When the reaction O-Fe(C5H5)* + H2 → O-FeH* + CpH (co-reactant's ligand exchange; following O-H* + FeCp2 → O-Fe(C5H5)* + CpH; the grafted Fe is bonded to one O and one OH of the surface) on α-cristobalite SiO₂(101) terminated by 4.9 non-geminal single silanol groups per nm² (surface cell area 1.63 nm²) is calculated with transition-state theory on rev-vdW-DF2//r2SCAN+rVV10 (remark: r2SCAN+rVV10 missed its lab check on barriers; the products lie above the transition state), the log10 of the rate in s⁻¹ per unoccupied site for gas-phase reactant at 1 Torr crossing the barrier at 100 °C is -9.8, the log10 of the rate in s⁻¹ per unoccupied site for gas-phase reactant at 1 Torr crossing the barrier at 200 °C is -7.0, the log10 of the rate in s⁻¹ per unoccupied site for gas-phase reactant at 1 Torr crossing the barrier at 300 °C is -5.1 and the log10 of the rate in s⁻¹ per unoccupied site for gas-phase reactant at 1 Torr crossing the barrier at 400 °C is -3.8.